Computed values

With PBEsol, we obtain for a cadmium substitutional on antimony (CdSb) (site 3 of 3) in La4Ni3Sb8 (lanthanum nickel antimonide) (Fmm2, orthorhombic) (1-in-16 replacement) an energy of substitution of 1.67 eV.
Calculations on a neutral vacancy on the cobalt sublattice (VCo) in Yb-Co-In compound YbCoIn5 (P4/mmm, tetragonal) (28-atom supercell, referenced to the pure elements) with HSE06 (remark: doubtful: it includes the strain energy of another functional's geometry) yield an E_f of -0.17 eV.
Calculations on a sheet of HfSn3S4Se4 (Cm) (1 layer) with HSE06+D3 yield a calculated band gap Eg of 1.22 eV.
With LDA, we obtain for a lead substitutional on bismuth (PbBi) (5-fold site) in Ba2Ag4Bi3Sb (barium silver bismuth antimonide) (C222, orthorhombic) (1-in-9 replacement) an electronic density of states near the Fermi level (within about 0.4 eV) of 0.367 states/eV per atom.
With optB88-vdW, we obtain for a mercury substitutional on silver (HgAg) in AgH3NBr (P21/m, monoclinic) (1-in-8 replacement) (remark: doubtful: it includes the strain energy of another functional's geometry) an energy of substitution of 0.89 eV.
With mBEEF, we obtain for an indium substitutional on cadmium (InCd) in CsKCd2Sb2 (cesium potassium cadmium antimonide) (P-3m1, trigonal) (1-in-8 replacement) (remark: doubtful: the moment doesn't fit the electron count, so bands are partly filled on this k-mesh) a M_tot per cell of 0.555 μB and a maximum atom-resolved spin moment of 0.101 μB.
Calculations on Hf2Te3SCl4 (Cm, monoclinic) with r2SCAN+D3(BJ) yield a conduction-band effective mass of 0.41 m0.
Calculations on VTaO4 (vanadium tantalum oxide) (P21/c, monoclinic) with PET-OMat-S (machine-learned potential) (remark: without LO-TO splitting) yield a highest-frequency Γ mode without LO–TO splitting of 839 cm^-1.